Calculated properties

Crystal, Symmetry, Method, Result
monoclinic AcRhF7, P21, DFT-r2SCAN, hole mass (at 2° from c) 5.8 m_e; hole mass (at 2° from the normal to the bc plane) 33 m_e
tetragonal UOs2Si2, I4/mmm, DFT-r2SCAN, reflectance (450 nm) 44 %; reflectance (550 nm) 46 %; reflectance (633 nm) 49 %; reflectance (650 nm) 49 %
trigonal RbCoSbF6, P3, r²SCAN+U, effective density of valence states at 300 K 5.2e+20 per cm³; distance to the next valence band of its spin 0.24 eV; distance to the valence top of the other spin 0.39 eV
Mg9Si5, R-3c, DFT-r2SCAN, plasma frequency 0.77 eV; rms Fermi velocity 3.21 ×10⁵ m/s; resistivity times mean free path 295 ×10⁻¹⁶ Ω m²; lowest plasma frequency 0.51 eV; highest plasma frequency 1.11 eV; resistivity times mean free path along best axis 161 ×10⁻¹⁶ Ω m²